| Compound | Symmetry | Case | Functional | Result |
|---|---|---|---|---|
| 2H-CuYO2 | No. 194 | +1.6% biaxial strain in the (10-10) plane, other dimensions held | PET-OMat-S (machine-learned potential) | elastic strain energy 7.700 meV/atom; avg. in-plane stress (+ = tension) 4.710 GPa |
| LiRuF6 | R-3 | - | DD-PBE0 | maximum atom-resolved spin moment 1.987 Bohr magnetons |